Computed values

Fe3GaTa2 [P63/mmc]
functional: DFT (r2SCAN)
d ln μ/d ln V of the magnetic moment μ: 1.87
bulk modulus B: 186 GPa